Task: estimate the r2SCAN ΔSCF on r2SCAN+rVV10 geometries result for a surface Hf atom (bonded to 5 O, F and H; 3.4 Å below the adsorbate-free surface's top heavy atom) beside intact adsorbed SiHMe3 on non-crystalline HfO2 carrying 6.7 fluorine atoms per nm² of surface (coverage 0.84 per nm²) (remark: its lab check passed, but had no case like this; one small patch, and a learned potential made the glass; the surface is metastable, as it has a lower form; its calibration, in a metal, may not carry over; less sure for a transition metal in a compound).
Answer: core-level Hf 4f7/2 binding energy (from the vacuum level of the adsorbate-free surface, calibrated to one measured line) 22.51 eV